First-principles data

PdCu3Au2 (space group Cmmm)
functional: r2SCAN
mean Bader basin volume (Pd): 15.8 Å³
mean Bader basin volume (Cu): 11.0 Å³
mean Bader basin volume (Au): 17.8 Å³

Sc2NbAlB8 (space group P6/mmm)
functional: r2SCAN
mean Bader basin volume (Sc): 9.3 Å³
mean Bader basin volume (Nb): 11.5 Å³
mean Bader basin volume (Al): 4.2 Å³
mean Bader basin volume (B): 9.7 Å³

Sr2Pt4In3Ge (space group P-4m2)
functional: r2SCAN
permittivity at 633 nm (ε1): -11
permittivity at 633 nm (ε2): 15

Ag3Fe(AsO4)2 (space group C2/m)
functional: r2SCAN+U
largest spin moment within a sphere: 4.05 μB

CaPdAuGe (space group P4/nmm)
functional: r2SCAN
states at Fermi level with spin-orbit coupling: 0.46 per eV per atom

Y8SiAs3Te4 (space group R-3m)
functional: r2SCAN+rVV10
band centre from the Fermi level (filled shells, As 4p): -3.25 eV
electrons per atom (filled shells, Te 5s): 1.6
band centre from the Fermi level (filled shells, Te 5s): -12.44 eV
electrons per atom (filled shells, Te 5p): 4.6
band centre from the Fermi level (filled shells, Te 5p): -4.07 eV

La4Sb3Te (space group P2/c)
functional: r2SCAN+rVV10
electrons per atom (filled shells, La 5d): 2.0
electrons per atom (filled shells, La 4f): 0.2
band centre from the Fermi level (filled shells, La 4f): -1.94 eV
electrons per atom (filled shells, Sb 5s): 1.5
band centre from the Fermi level (filled shells, Sb 5s): -9.09 eV
electrons per atom (filled shells, Sb 5p): 3.7

Sc2MoAl3 (space group R-3m)
functional: r2SCAN
unscreened plasma energy of free electrons: 3.65 eV
least unscreened plasma energy over polarisations: 3.04 eV
lowest plasmon: 16.09 eV
sunlight absorbed by an opaque piece: 45 %
daylight through a 10 nm film: 25 %
width of hyperbolic range: 0.00 eV

Eu2H2IBr (space group P4mm)
functional: HSE06
calculated least direct gap: 2.55 eV
calculated band gap with spin-orbit coupling: 2.27 eV

MnPd6Cu (space group Fm-3m)
functional: r2SCAN
bulk modulus: 169 GPa

Sn2VF6 (space group C2/c)
functional: r2SCAN+U
remark: elastically unstable
elastic constant (C11): 47.1 GPa
elastic constant (C12): 15.2 GPa
elastic constant (C13): -3.9 GPa
elastic constant (C22): 51.0 GPa
elastic constant (C23): 7.3 GPa
elastic constant (C33): 35.4 GPa

Sr2NiGe2 (space group C2/m)
functional: r2SCAN
nearest neighbours (Ni–Ge): 2.42 Å
nearest neighbours (Sr–Ge): 3.12 Å

InGaSn3 (space group P2_1/m)
functional: r2SCAN
electrons per atom (filled shells, Ga 4p): 1.9
band centre from the Fermi level (filled shells, Ga 4p): -4.05 eV
electrons per atom (filled shells, Sn 5s): 1.5
band centre from the Fermi level (filled shells, Sn 5s): -6.86 eV
electrons per atom (filled shells, Sn 5p): 2.4
band centre from the Fermi level (filled shells, Sn 5p): -3.15 eV

AgCrP2Se6 (space group C2)
functional: r2SCAN+rVV10 shifted to the HSE06 gap
refractive index at long wavelengths: 3.00
electronic permittivity: 9.01
refractive index at 589 nm: 3.47
birefringence at long wavelengths: 0.600
birefringence at 589 nm: 0.929
onset of direct absorption at 1 per μm: 1.62 eV

NaInBr2 (space group Fd-3m)
functional: r2SCAN+rVV10
energy of formation: -1.21 eV/atom

BaAuSbTe3 (space group P2_1/m)
functional: r2SCAN+rVV10
elastic constant (C11): 40.0 GPa
elastic constant (C12): 28.1 GPa
elastic constant (C13): 26.1 GPa
elastic constant (C22): 75.1 GPa
elastic constant (C23): 20.0 GPa
elastic constant (C33): 66.6 GPa

Ca2SnGe2 (space group P4/mbm)
functional: r2SCAN
wavelength (dip in reflectance): 400 nm
reflectance (dip in reflectance): 43 %

BaAgCoF6 (space group P1)
functional: HSE06
calculated least direct gap: 3.35 eV

yavapaiite-type BaHf(PO4)2
functional: GW (G₀W₀@r2SCAN)
calculated least direct gap: 8.31 eV
quasiparticle weight at valence top: 0.80
quasiparticle weight at conduction bottom: 0.84
calculated band gap with spin-orbit coupling: 8.20 eV
calculated least direct gap with spin-orbit coupling: 8.29 eV

VF5 (space group P21)
functional: r2SCAN+rVV10
energy of formation: -2.95 eV/atom
expt.: VF5 (orthorhombic, Pnma): formation enthalpy -1481 kJ/mol

TaVW4 (space group P4/mmm)
functional: r2SCAN
elastic constant (C11): 480 GPa
elastic constant (C12): 177 GPa
elastic constant (C13): 184 GPa
elastic constant (C33): 464 GPa
elastic constant (C44): 102 GPa
elastic constant (C66): 108 GPa

SrPtZn (space group P4/nmm)
functional: r2SCAN
width of hyperbolic range: 0.00 eV
mean interband ε2 from 800 to 2500 nm: 28

Zr3Au4Zn2 (space group C2/m)
functional: r2SCAN
elastic constant (C44): 46.6 GPa
elastic constant (C55): 65.4 GPa
elastic constant (C66): 61.5 GPa
elastic constant (C15): -30.4 GPa
elastic constant (C25): -12.0 GPa
elastic constant (C35): -8.6 GPa

BaPdPuS3 (space group P2_1/m)
functional: r2SCAN
energy of formation: -1.82 eV/atom